Computed values

[r2SCAN on r2SCAN+rVV10 geometries] OH-terminated amorphous SiO2 (4.1 OH nm⁻²), Si atom (in C6H16NSi; bonded to N and 2 C, and to O of the surface) of the adsorbed product of the step O-H* + SiMe3(NEt2) → O-SiMe2(NEt2)* + CH4, coverage 0.69 per nm² (remark: one small patch, and a learned potential made the glass; the surface is metastable, as it has a lower form; the product may have lower forms): Bader charge on Si in the ground state = 2.96 e, Si Bader charge (core-hole state, incl. hole charge) = 2.49 e, increase in the adsorbate's Bader electron population with the core hole (an overestimate of the charge transfer) = 0.20
[DFT-r2SCAN] amorphous Ga-Zn oxide (Ga:Zn = 5:1), O atom (bonded to 4 Ga; 2.90 Å from the defect) at an O vacancy (charge 0; the missing O was bonded to 3 Ga; nearest metals Ga at 1.6 Å, Ga at 1.6 Å, Ga at 2.3 Å, Ga at 3.3 Å and Ga at 3.7 Å) (remark: not checked against measurements; a learned potential made the glass; with the core hole its sign may differ): O 1s binding energy shift in the initial-state approximation, relative to the O mean in the pristine film = 0.22 eV, initial-state oxygen 1s core-electron binding energy minus that of the same atom without the defect = -0.16 eV